Calculated properties

DFT-r2SCAN run on non-crystalline In–Ga–Zn oxide with [In]:[Ga]:[Zn] = 2:1:2, In atom (bonded to 5 O; 2.59 Å from the defect) at interstitial H (charge -1; as a hydroxyl; nearest metals In at 2.6 Å, In at 2.6 Å, Zn at 2.8 Å, In at 2.9 Å and Zn at 3.1 Å) (remark: such values missed their lab check, which had only other elements; a learned potential made the glass; it may ionize in a larger cell; metals trap two of the electrons, and in HSE06 such forms are almost never as stable as charge +1) finished: nuclear quadrupole interaction constant C_Q(¹¹⁵In) = -240 MHz, quadrupolar asymmetry parameter ηQ = 0.30
r2SCAN with semicore states run on non-crystalline In–Ga–Zn oxide with [In]:[Ga]:[Zn] = 3:2:1, In atom (bonded to 5 O at 2.10 to 2.17 Å), pristine, quenched model 4 (remark: such values missed their lab check, which had only other elements; a learned potential made the glass) finished: nuclear quadrupole interaction constant C_Q(¹¹⁵In) = 276 MHz
DFT-r2SCAN run on indium gallium oxide (amorphous, 3 In per 1 Ga), In atom (bonded to 4 O; 3.96 Å from the defect) at an O vacancy with one H 3.2 Å away (charge -1; as H on metal; the missing O was bonded to 4 In; the metals nearest to the vacant site are In at 1.8 Å, In at 1.8 Å, In at 2.4 Å, In at 3.8 Å and In at 3.8 Å) (remark: such values missed their lab check, which had only other elements; a learned potential made the glass; metals trap two of the electrons, and in HSE06 such forms are almost never as stable as charge +1) finished: nuclear quadrupole interaction constant C_Q(¹¹⁵In) = 251 MHz, quadrupolar asymmetry parameter ηQ = 0.77
LAK on r2SCAN geometries run on amorphous In-Ga-Zn oxide (In:Ga:Zn = 10:1:1), In atom (bonded to 6 O at 2.09 to 2.35 Å), defect-free, quenched sample 7 (remark: such values missed their lab check, which had only other elements; a learned potential made the glass) finished: nuclear quadrupole interaction constant C_Q(¹¹⁵In) = 232 MHz
LAK on r2SCAN geometries run on non-crystalline In–Ga–Zn oxide with [In]:[Ga]:[Zn] = 2:1:3, In atom (bonded to 6 O; 3.97 Å from the defect) at an O vacancy (charge +2; the missing O was bonded to 2 In and 1 Zn; nearest metals Zn at 2.4 Å, Zn at 2.6 Å, In at 2.7 Å, In at 3.0 Å and In at 3.1 Å) (remark: such values missed their lab check, which had only other elements; a learned potential made the glass) finished: nuclear quadrupole interaction constant C_Q(¹¹⁵In) = 189 MHz
r2SCAN with semicore states run on amorphous In-Zn oxide (In:Zn = 5:1), In atom (bonded to 4 O at 2.00 to 2.13 Å), defect-free, quenched sample 4 (remark: such values missed their lab check, which had only other elements; a learned potential made the glass; the sign means little, as η is near 1) finished: nuclear quadrupole interaction constant C_Q(¹¹⁵In) = -220 MHz
HSE06 on r2SCAN geometries run on indium zinc oxide (amorphous, 1 In per 1 Zn), In atom (with a share of the trapped electrons; neighbours O at 2.14, 2.15 and 2.21 Å; nearest metal Zn at 2.75 Å; 3.14 Å from the defect) at interstitial H (charge -1; as a hydroxyl; nearest metals Zn at 2.5 Å, Zn at 2.7 Å, In at 2.8 Å, In at 2.8 Å and In at 3.0 Å) (remark: such values missed their lab check, which had only other elements; a learned potential made the glass; it may ionize in a larger cell; metals trap two of the electrons, and in HSE06 such forms are almost never as stable as charge +1) finished: nuclear quadrupole interaction constant C_Q(¹¹⁵In) = 324 MHz, quadrupolar asymmetry parameter ηQ = 0.82
HSE06 on r2SCAN geometries run on non-crystalline In–Ga–Zn oxide with [In]:[Ga]:[Zn] = 5:1:6, In atom (bonded to 4 O and 1 H; to 5 O without the defect; 2.17 Å from the defect) at an O vacancy holding two H (charge +2; as one H on metal and a hydroxyl; the missing O was bonded to 2 In and 1 Ga; nearest metals Ga at 1.8 Å, In at 2.3 Å, In at 2.4 Å, Zn at 3.4 Å and Zn at 3.7 Å) (remark: such values missed their lab check, which had only other elements; a learned potential made the glass) finished: nuclear quadrupole interaction constant C_Q(¹¹⁵In) = -356 MHz
DFT-r2SCAN run on In2O3 in the amorphous state, In atom (bonded to 6 O; 3.22 Å from the defect) at an O vacancy holding two H (charge 0; as two H on metals; the missing O was bonded to 3 In; nearest metals In at 2.2 Å, In at 2.3 Å, In at 2.4 Å, In at 3.2 Å and In at 3.2 Å) (remark: such values missed their lab check, which had only other elements; a learned potential made the glass) finished: nuclear quadrupole interaction constant C_Q(¹¹⁵In) = 270 MHz, quadrupolar asymmetry parameter ηQ = 0.20
HSE06 on r2SCAN geometries run on amorphous In-Zn oxide (In:Zn = 1:3), In atom (bonded to 5 O; 3.14 Å from the defect) at an O vacancy (charge +2; the missing O was bonded to 1 In and 3 Zn; nearest metals Zn at 2.3 Å, Zn at 2.3 Å, Zn at 2.5 Å, In at 2.5 Å and Zn at 3.1 Å) (remark: such values missed their lab check, which had only other elements; a learned potential made the glass; includes a lasting rearrangement of the glass) finished: nuclear quadrupole interaction constant C_Q(¹¹⁵In) = 222 MHz
DFT-r2SCAN run on non-crystalline In–Ga–Zn oxide with [In]:[Ga]:[Zn] = 3:1:1, In atom (bonded to 5 O; to 6 O without the defect; 2.48 Å from the defect) at an O vacancy with one H 2.9 Å away (charge -1; as H on metal; the missing O was bonded to 2 In, 1 Ga and 1 Zn; the metals nearest to the vacant site are In at 1.4 Å, Ga at 1.7 Å, In at 2.5 Å, Zn at 2.5 Å and In at 3.6 Å) (remark: such values missed their lab check, which had only other elements; a learned potential made the glass; metals trap two of the electrons, and in HSE06 such forms are almost never as stable as charge +1) finished: nuclear quadrupole interaction constant C_Q(¹¹⁵In) = -110 MHz, quadrupolar asymmetry parameter ηQ = 0.88
DFT-r2SCAN run on non-crystalline In–Ga–Zn oxide with [In]:[Ga]:[Zn] = 4:1:1, In atom (bonded to 4 O; 3.21 Å from the defect) at an O vacancy holding one H (charge -1; as H on metal; the missing O was bonded to 1 In and 2 Ga; nearest metals Ga at 1.6 Å, In at 1.7 Å, Ga at 2.1 Å, In at 3.5 Å and In at 3.6 Å) (remark: such values missed their lab check, which had only other elements; a learned potential made the glass; it may ionize in a larger cell; metals trap two of the electrons, and in HSE06 such forms are almost never as stable as charge +1; the sign means little, as η is near 1) finished: nuclear quadrupole interaction constant C_Q(¹¹⁵In) = 122 MHz, quadrupolar asymmetry parameter ηQ = 0.96
LAK on r2SCAN geometries run on indium gallium oxide (amorphous, 1 In per 5 Ga), In atom (bonded to 6 O; 2.36 Å from the defect) at an O vacancy (charge +2; the missing O was bonded to 1 In and 2 Ga; nearest metals Ga at 2.1 Å, Ga at 2.3 Å, In at 2.4 Å, Ga at 3.1 Å and Ga at 3.2 Å) (remark: such values missed their lab check, which had only other elements; a learned potential made the glass; includes a lasting rearrangement of the glass) finished: nuclear quadrupole interaction constant C_Q(¹¹⁵In) = 284 MHz
LAK on r2SCAN geometries run on amorphous In-Ga-Zn oxide (In:Ga:Zn = 1:3:6), In atom (with a share of the trapped electrons; neighbours O at 2.07, 2.18, 2.27 and 2.44 Å; nearest metal Ga at 2.59 Å; 2.16 Å from the defect) at an O vacancy holding one H (charge -1; as H on metal; the missing O was bonded to 1 In, 1 Ga and 2 Zn; nearest metals Zn at 1.9 Å, Zn at 2.0 Å, Ga at 2.0 Å, In at 2.2 Å and Zn at 2.8 Å) (remark: such values missed their lab check, which had only other elements; a learned potential made the glass; it may ionize in a larger cell; metals trap two of the electrons, and in HSE06 such forms are almost never as stable as charge +1; the sign means little, as η is near 1) finished: nuclear quadrupole interaction constant C_Q(¹¹⁵In) = 370 MHz, quadrupolar asymmetry parameter ηQ = 0.92
HSE06 on r2SCAN geometries run on amorphous In-Ga oxide (In:Ga = 1:2), In atom (with a share of the trapped electrons; neighbours O at 2.11, 2.13, 2.16 and 2.30 Å; nearest metal In at 2.77 Å; 2.87 Å from the defect) at interstitial H (charge -1; as a hydroxyl; nearest metals Ga at 2.4 Å, Ga at 2.4 Å, Ga at 2.5 Å, Ga at 2.7 Å and In at 2.9 Å) (remark: such values missed their lab check, which had only other elements; a learned potential made the glass; metals trap two of the electrons, and in HSE06 such forms are almost never as stable as charge +1; includes a lasting rearrangement of the glass; the sign means little, as η is near 1) finished: nuclear quadrupole interaction constant C_Q(¹¹⁵In) = -210 MHz, quadrupolar asymmetry parameter ηQ = 0.89
LAK on r2SCAN geometries run on indium zinc oxide (amorphous, 2 In per 1 Zn), In atom (bonded to 6 O; to 5 O without the defect; 3.70 Å from the defect) at an O vacancy (charge +2; the missing O was bonded to 4 In and 1 Zn; nearest metals Zn at 2.3 Å, In at 2.4 Å, In at 2.4 Å, In at 2.5 Å and In at 2.8 Å) (remark: such values missed their lab check, which had only other elements; a learned potential made the glass; includes a lasting rearrangement of the glass) finished: nuclear quadrupole interaction constant C_Q(¹¹⁵In) = 162 MHz